First-principles data

- CdI2-type TiTe2, free-standing 2D crystal, 1 monolayer: DFT-PBEsol (remark: doubtful: it includes the strain energy of another functional's geometry) formation energy per atom -0.66 eV atom⁻¹